compound	space group	method	mean electron effective mass [electron masses]
PbBa2Br3I3	No. 143	r²SCAN	1.10
MgGeP2	I-42d	HSE	0.34